| Formula | Symmetry | Functional | Remark | Result |
|---|---|---|---|---|
| Al2CaRh2 | P4/nmm | PET-MAD-S 1.6 (machine-learned potential) | - | shear modulus (Hill average) 34.93 GPa; Young's modulus (Hill average) 93.92 GPa; elastic constant C11 153.7 GPa; elastic constant C12 65.21 GPa; elastic constant C13 80.78 GPa; elastic constant C33 143.7 GPa |
| FH2K2Rb | I4/mmm | PET-MAD-S 1.6+D3(BJ) (machine-learned potential) | - | shear modulus (Hill average) 13.68 GPa; Young's modulus (Hill average) 33.54 GPa; elastic constant C11 38.10 GPa; elastic constant C12 18.77 GPa; elastic constant C13 5.26 GPa; elastic constant C33 48.61 GPa |
| BaCu2Si2Sr | P-3m1 | PET-OMAD-S (machine-learned potential) | - | shear modulus (Hill average) 22.07 GPa; Young's modulus (Hill average) 58.41 GPa; elastic constant C11 90.05 GPa; elastic constant C12 58.18 GPa; elastic constant C13 31.04 GPa; elastic constant C33 81.40 GPa |
| Pb3SSe2TeZn | Amm2 | PET-OMAD-S (machine-learned potential) | - | shear modulus (Hill average) 13.10 GPa; Young's modulus (Hill average) 34.10 GPa; highest zone-centre vibration of the computed cell 223.8 cm⁻¹; Poisson's ratio (Hill average) 0.301; longitudinal speed of sound in a polycrystal 2.512 km/s; transverse speed of sound in a polycrystal 1.339 km/s |
| AgPdY2 | P4/mmm | PET-MAD-S 1.6 (machine-learned potential) | - | shear modulus (Hill average) 27.84 GPa; Young's modulus (Hill average) 73.86 GPa; elastic constant C11 108.3 GPa; elastic constant C12 53.84 GPa; elastic constant C13 52.50 GPa; elastic constant C33 104.8 GPa |
| PdAuCu3 | C2/c | EAM (force field) | - | shear modulus (Hill average) 28.98 GPa; Young's modulus (Hill average) 80.76 GPa; Poisson's ratio (Hill average) 0.393; longitudinal speed of sound in a polycrystal 3.693 km/s; transverse speed of sound in a polycrystal 1.548 km/s; elastic Debye temperature 218.6 K |
| H4IN phase III | - | LDA | - | shear modulus (Hill average) 10.87 GPa; Young's modulus (Hill average) 26.93 GPa; elastic constant C11 33.83 GPa; elastic constant C12 14.59 GPa; elastic constant C13 8.13 GPa; elastic constant C33 27.46 GPa |
| Ag3Pd2Pt | P-3m1 | EAM (force field) | - | shear modulus (Hill average) 44.33 GPa; Young's modulus (Hill average) 121.3 GPa; elastic constant C11 227.6 GPa; elastic constant C12 124.0 GPa; elastic constant C13 109.5 GPa; elastic constant C33 232.5 GPa |
| Ag3Al3Cu2 | R3m | PET-MAD-S 1.6 (machine-learned potential) | - | shear modulus (Hill average) 40.61 GPa; Young's modulus (Hill average) 107.1 GPa; elastic constant C11 156.0 GPa; elastic constant C12 71.69 GPa; elastic constant C13 65.77 GPa; elastic constant C33 165.1 GPa |
| Be2CdPbSe6Sn2 | Pm | PET-OMat-S (machine-learned potential) | - | shear modulus (Hill average) 11.13 GPa; Young's modulus (Hill average) 29.48 GPa; highest zone-centre vibration of the computed cell 510.5 cm⁻¹; energy of mixing from PbSnBeSe3 and CdSnBeSe3 in the P21/m structure 3.519 meV/atom; Poisson's ratio (Hill average) 0.324; longitudinal speed of sound in a polycrystal 2.837 km/s |
| K2MgS4Zr | P2/m | PET-MAD-S 1.6 (machine-learned potential) | - | shear modulus (Hill average) 31.33 GPa; Young's modulus (Hill average) 77.89 GPa; Poisson's ratio (Hill average) 0.243; longitudinal speed of sound in a polycrystal 5.641 km/s; transverse speed of sound in a polycrystal 3.286 km/s; elastic Debye temperature 381.4 K |
| ZrNbTiGe2 | Cmmm | SevenNet-0 (machine-learned potential) | - | shear modulus (Hill average) 41.25 GPa; Young's modulus (Hill average) 113.0 GPa; highest zone-centre vibration of the computed cell 251.2 cm⁻¹; energy of mixing from Zr2TiGe2 and Nb2TiGe2 in the P4/mbm structure -0.845 meV/atom; Poisson's ratio (Hill average) 0.369; longitudinal speed of sound in a polycrystal 5.332 km/s |
| cadmium metatantalate (CdTa2O6) | C2/m | r2SCAN | - | shear modulus (Hill average) 53.05 GPa; Young's modulus (Hill average) 138.8 GPa; Poisson's ratio (Hill average) 0.308; longitudinal speed of sound in a polycrystal 4.945 km/s; transverse speed of sound in a polycrystal 2.602 km/s; elastic Debye temperature 364.4 K |
| IrRh2Ni2Al5 | R3m | MACE-MPA-0 (machine-learned potential) | - | shear modulus (Hill average) 72.25 GPa; Young's modulus (Hill average) 192.8 GPa; elastic constant C11 321.2 GPa; elastic constant C12 138.6 GPa; elastic constant C13 120.2 GPa; elastic constant C33 347.4 GPa |
| CNbRuZr | P-6m2 | MACE-MPA-0 (machine-learned potential) | - | shear modulus (Hill average) 64.35 GPa; Young's modulus (Hill average) 174.1 GPa; elastic constant C11 297.5 GPa; elastic constant C12 127.9 GPa; elastic constant C13 151.3 GPa; elastic constant C33 327.4 GPa |
| BrH8IN2 | P4mm | r2SCAN+D3(BJ) | - | shear modulus (Hill average) 9.19 GPa; Young's modulus (Hill average) 22.73 GPa; energy of mixing from H4NI and H4NBr in the P4/nmm structure 4.697 meV/atom; Poisson's ratio (Hill average) 0.237 |
| GeInTe3 | R-3 | MACE-MPA-0+D3(BJ) (machine-learned potential) | - | shear modulus (Hill average) 14.15 GPa; Young's modulus (Hill average) 36.53 GPa; elastic constant C11 64.11 GPa; elastic constant C12 31.91 GPa; elastic constant C13 14.79 GPa; elastic constant C33 33.03 GPa |
| InLaScZn | P42/mmc | PET-OMat-S (machine-learned potential) | - | shear modulus (Hill average) 17.34 GPa; Young's modulus (Hill average) 46.75 GPa; elastic constant C11 96.35 GPa; elastic constant C12 13.91 GPa; elastic constant C13 47.23 GPa; elastic constant C33 54.34 GPa |
| Mg2MnS6Sc2 | C2/m | PBEsol | - | shear modulus (Hill average) 41.62 GPa; Young's modulus (Hill average) 103.3 GPa; largest spin moment on one atom 4.232 μB; Poisson's ratio (Hill average) 0.241; longitudinal speed of sound in a polycrystal 6.267 km/s; transverse speed of sound in a polycrystal 3.663 km/s |
| BaSrAgBi | F-43m | PBEsol | - | shear modulus (Hill average) 19.35 GPa; Young's modulus (Hill average) 48.64 GPa; elastic constant C11 62.16 GPa; elastic constant C12 18.94 GPa; elastic constant C44 17.97 GPa; Poisson's ratio (Hill average) 0.257 |
| Ag4InSc5 | P4/mmm | PET-OMAD-S (machine-learned potential) | - | shear modulus (Hill average) 30.80 GPa; Young's modulus (Hill average) 82.10 GPa; elastic constant C11 102.3 GPa; elastic constant C12 71.01 GPa; elastic constant C13 72.72 GPa; elastic constant C33 98.16 GPa |
| Ti3MnCo4 | Im-3m | PET-OMat-S (machine-learned potential) | - | shear modulus (Hill average) 74.29 GPa; Young's modulus (Hill average) 191.4 GPa; highest zone-centre vibration of the computed cell 294.2 cm⁻¹; energy of mixing from TiCo and MnCo in the Pm-3m structure -38.49 meV/atom; Poisson's ratio (Hill average) 0.288; longitudinal speed of sound in a polycrystal 5.973 km/s |
| Au2MoPd2 | P-3m1 | PET-OMat-S (machine-learned potential) | - | shear modulus (Hill average) 29.26 GPa; Young's modulus (Hill average) 82.55 GPa; elastic constant C11 216.7 GPa; elastic constant C12 166.3 GPa; elastic constant C13 103.7 GPa; elastic constant C33 213.6 GPa |
| La5GdPtMg2 | Amm2 | PET-OMat-S (machine-learned potential) | - | shear modulus (Hill average) 15.35 GPa; Young's modulus (Hill average) 39.11 GPa; highest zone-centre vibration of the computed cell 187.9 cm⁻¹; Poisson's ratio (Hill average) 0.274; longitudinal speed of sound in a polycrystal 2.790 km/s; transverse speed of sound in a polycrystal 1.558 km/s |
| Co8TaTi3 | P-4m2 | PET-OMat-S (machine-learned potential) | - | shear modulus (Hill average) 100.1 GPa; Young's modulus (Hill average) 254.6 GPa; elastic constant C11 329.3 GPa; elastic constant C12 97.09 GPa; elastic constant C13 131.5 GPa; elastic constant C33 295.9 GPa |
| TaPt2Ni | Pmmn | PET-OMat-S (machine-learned potential) | - | shear modulus (Hill average) 98.05 GPa; Young's modulus (Hill average) 259.8 GPa; Poisson's ratio (Hill average) 0.325; longitudinal speed of sound in a polycrystal 4.616 km/s; transverse speed of sound in a polycrystal 2.352 km/s; elastic Debye temperature 319.9 K |
| ordered In0.6Ga0.4N | R3m | PET-OMat-S (machine-learned potential) | - | shear modulus (Hill average) 66.81 GPa; Young's modulus (Hill average) 171.5 GPa; elastic constant C11 232.9 GPa; elastic constant C12 82.81 GPa; elastic constant C13 70.40 GPa; elastic constant C33 277.8 GPa |
| AgCo3Ir2 | P3m1 | SevenNet-0 (machine-learned potential) | - | shear modulus (Hill average) 59.78 GPa; Young's modulus (Hill average) 164.3 GPa; elastic constant C11 320.4 GPa; elastic constant C12 197.4 GPa; elastic constant C13 139.4 GPa; elastic constant C33 365.3 GPa |
| AgAl2Co | Cmme | EAM (force field) | doubtful: it relaxed to a cell whose proportions differ from the given one's by over 8% | shear modulus (Hill average) 45.58 GPa; Young's modulus (Hill average) 122.2 GPa; highest zone-centre vibration of the computed cell 311.4 cm⁻¹; Poisson's ratio (Hill average) 0.341; longitudinal speed of sound in a polycrystal 5.623 km/s; transverse speed of sound in a polycrystal 2.764 km/s |
| GaAl3As3Sb | Amm2 | MACE-MPA-0 (machine-learned potential) | - | shear modulus (Hill average) 29.47 GPa; Young's modulus (Hill average) 76.95 GPa; Poisson's ratio (Hill average) 0.305; Vickers hardness (empirical estimate) 4.450 GPa |
| Cd3ZnS2Te2 | P3m1 | PBEsol | - | shear modulus (Hill average) 16.29 GPa; Young's modulus (Hill average) 44.20 GPa; elastic constant C11 74.30 GPa; elastic constant C12 41.55 GPa; elastic constant C13 35.32 GPa; elastic constant C33 90.11 GPa |
| AlNi4Zn | C2/m | PET-OMat-S (machine-learned potential) | - | shear modulus (Hill average) 60.70 GPa; Young's modulus (Hill average) 162.4 GPa; Poisson's ratio (Hill average) 0.338; longitudinal speed of sound in a polycrystal 5.629 km/s; transverse speed of sound in a polycrystal 2.788 km/s; elastic Debye temperature 411.6 K |